First-principles data

According to r2SCAN+rVV10, Cs₂BiInS₄ [P2/c, No. 13] has a volume of 28.4 Å³ per atom.
According to r2SCAN meta-GGA, the Mn₉Cu₂Al₅(101) surface [P4/mmm, No. 123] has a surface energy of 1.83 J/m².
According to RPBE, Sc18Hf4Zn41 [P3] (compare: mixture) has a volume in RPBE of 18.22 Å³ per atom and a formation energy in RPBE of -0.309 eV per atom.
According to r2SCAN meta-GGA, the FeCoB(112) surface [P4/mbm, No. 127] has a surface energy of 2.61 J/m².
According to HSE06 hybrid DFT, BaCu₂O₄ [I4₁/a, No. 88] has a theoretical least direct gap of 2.26 eV.
According to r2SCAN meta-GGA, Sr₆AlZr₂Ge₂TaO₁₈ [I4/m, No. 87] has a net moment of 0.00 μB per atom.
At the r2SCAN meta-GGA level, Cd₂ZnBeTe₄ [I4̄2m, No. 121] shows a density of 5.59 g/cm³ and a cohesive energy of 2.57 eV/atom.
According to r2SCAN meta-GGA, CsNb₄O₁₀ [Cm, No. 8] has a density of 4.10 g/cm³, an energy above competing phases of 60 meV/atom, a cohesive energy of 6.44 eV/atom and a states at Fermi level of 0.17 per eV per atom.
According to r2SCAN meta-GGA, the CaGd₃Tb₄N₈(011̄2) surface [R3̄m, No. 166] has a surface energy of 1.02 J/m².
At the r2SCAN meta-GGA level, the Ca₇Ta₁₆TeO₄₈(010) surface [Cm, No. 8] shows an ionization potential of 4.89 eV.
At the HSE06 hybrid DFT level, CuV₃O₉ [C2/c, No. 15] shows a theoretical least direct gap of 2.28 eV.
At the r2SCAN+U ΔSCF, scaled to measurement level, GdLuScH₃O₃ [Imm2, No. 44] shows an estimated energy of Ce³⁺'s lowest 4f-5d absorption of 1.98 eV.